- TaNb9 in P4/mmm, biaxially strained by +2% in the (001) plane, cell otherwise fixed: PBEsol (remark: doubtful) energy relative to the unstrained cell 15.73 meV/atom
- ZrSe3 in P21/m, +2% biaxial strain in the (001) plane: HSE03 computed band gap 1.1 eV; vs expt.: unstrained ZrSe3 (ZrSe3 type, P21/m): optical gap = 1.25 eV
- In3AlO6 in Cmc21, on the lattice of Lu3AlO6: r2SCAN electron effective mass 0.20 electron masses
- CuAgSb2Se4 in Pmn21, cell parameters taken from CuAgSb2S4: r2SCAN mean distance to the nearest neighbour 2.478 Å, mean distance from the Se site to its first shell of neighbours 2.571 Å